First-principles data

Compound & Space group & Case & Method & Surface energy γ [J/m²] \\
\hline
Dy$_2$Cu$_{12}$Ga$_5$(01-12) slab & R-3m & - & DFT-r2SCAN & 1.46 \\
PdP$_2$(100) slab & C2/c & - & DFT-r2SCAN & 1.13 \\
ScReAl(021) slab & Cmcm & - & DFT-r2SCAN & 1.98 \\
IrB & P-6m2 & (11-20) surface & DFT-PBEsol & 2.51 \\
Ti$_3$MnCo$_4$(01-15) slab & R-3m & - & DFT-r2SCAN & 2.65 \\
PbGa$_2$O$_4$(111) slab & Ama2 & - & DFT-r2SCAN & 1.06 \\
LaScAu(001) slab & P4/nmm & - & r2SCAN+rVV10 & 1.06 \\
HfOsAs(100) slab & F-43m & - & DFT-r2SCAN & 1.58 \\
InB$_{31}$N$_{32}$(010) slab & Imm2 & - & r2SCAN+rVV10 & 0.08 \\
ZrNbO$_4$(010) slab & C2/m & - & DFT-r2SCAN & 0.84 \\
half-Heusler MgPdSb(111) slab & - & - & DFT-r2SCAN & 0.91 \\
Ag$_2$HgSnTeS$_3$(110) slab & Cm & - & r2SCAN+rVV10 & 0.41 \\